DFT results

When CoCu in P3m1 (+1.5% biaxial strain in the (0001) plane) is calculated with PBE, the lattice constant a is 2.548 Å, the lattice constant c is 12.45 Å, the density is 8.719 g/cm³, the mean distance to the nearest neighbour is 2.505 Å, the shortest distance from Co to its first shell of neighbours is 2.420 Å and the longest distance from Co to its first shell of neighbours is 2.579 Å.